Task: estimate the r2SCAN result for intermetallic Ag3Al [P4/nmm].
Answer: shear modulus 23 GPa and Young's modulus 64 GPa

Q: What does r2SCAN give for InHf3N2 (indium hafnium nitride) [P6_3/mmc]?
A: The shear modulus is 117 GPa and the Young's modulus is 290 GPa.

Q: What does r2SCAN give for Si2BAs [I-42d]?
A: The shear modulus is 96 GPa and the Young's modulus is 224 GPa.

Task: estimate the r2SCAN result for intermetallic ScMg2Cu [I4/mmm].
Answer: shear modulus 31 GPa and Young's modulus 80 GPa

Q: What does r2SCAN give for Ca5Sb2Te2 [Cmce]?
A: The shear modulus is 23 GPa and the Young's modulus is 58 GPa.

Task: estimate the r2SCAN+U result for BaFeF4 (barium iron fluoride) [Cmc2_1].
Answer: shear modulus 24 GPa and Young's modulus 64 GPa

Q: What does r2SCAN+rVV10 give for Zn2SnO4 [Pbam]?
A: The shear modulus is 65 GPa and the Young's modulus is 172 GPa.

Task: estimate the r2SCAN result for Zn3Mn2Ta4O16 (zinc manganese tantalum oxide) [P1].
Answer: shear modulus 44 GPa and Young's modulus 119 GPa

Q: What does PBEsol give for Mg2GeN2 [P4_2/mbc]?
A: The shear modulus is 79 GPa and the Young's modulus is 191 GPa.

Task: estimate the r2SCAN result for Ir6Sn5B2 [P-62m].
Answer: shear modulus 72 GPa and Young's modulus 193 GPa

Q: What does r2SCAN give for SnZnCu2Te2Se2 [C2]?
A: The shear modulus is 25 GPa and the Young's modulus is 66 GPa.

Task: estimate the r2SCAN+rVV10 result for AgPbBiTe3 [P3m1].
Answer: shear modulus 17 GPa and Young's modulus 45 GPa

Q: What does r2SCAN give for ScTiP [P4/nmm]?
A: The shear modulus is 80 GPa and the Young's modulus is 197 GPa.

Q: What does r2SCAN+rVV10 give for Cu8Ge3 (copper germanide) [P2_1/m]?
A: The shear modulus is 49 GPa and the Young's modulus is 133 GPa.

Task: estimate the r2SCAN result for ScFe4P2 (scandium iron phosphide) [P4_2/mnm].
Answer: shear modulus 58 GPa and Young's modulus 151 GPa

Task: estimate the r2SCAN result for ZrMoN2 (zirconium molybdenum nitride) [Pnma].
Answer: shear modulus 161 GPa and Young's modulus 407 GPa

Q: What does r2SCAN give for LaIr3Ga2 [P6/mmm]?
A: The shear modulus is 91 GPa and the Young's modulus is 234 GPa.

Q: What does r2SCAN give for Fe11Si5 [Pm-3m]?
A: The shear modulus is 106 GPa and the Young's modulus is 276 GPa.

Q: What does r2SCAN give for ScHfOs2 [Fm-3m]?
A: The shear modulus is 104 GPa and the Young's modulus is 267 GPa.

Q: What does r2SCAN+rVV10 give for intermetallic Li2Ba2Zn15 [R-3m]?
A: The shear modulus is 33 GPa and the Young's modulus is 83 GPa.

Task: estimate the r2SCAN result for intermetallic ErNiIr [Imma].
Answer: shear modulus 69 GPa and Young's modulus 182 GPa

Q: What does r2SCAN+rVV10 give for SnAuHgCuTe4 [I-4]?
A: The shear modulus is 17 GPa and the Young's modulus is 46 GPa.

Q: What does PBEsol give for CaPtCu [Imma]?
A: The shear modulus is 51 GPa and the Young's modulus is 133 GPa.

Q: What does r2SCAN+rVV10 give for intermetallic Sc3Pt2In3 [P-62m]?
A: The shear modulus is 49 GPa and the Young's modulus is 128 GPa.